Calculated properties

When Cs2 Np1 Se4 Y1 (P2/m) is calculated with HSE06 hybrid DFT, the calculated minimum vertical gap between the valence and conduction bands is 1.60 eV.
We ran HSE06 hybrid DFT on Bi2 Rh2 V1 Y1 (Pmn21) and found that its calculated minimum vertical gap between the valence and conduction bands is 1.08 eV, its calculated energy gap including spin-orbit interaction is 0.81 eV and its calculated lowest direct energy gap with spin–orbit effects is 1.05 eV.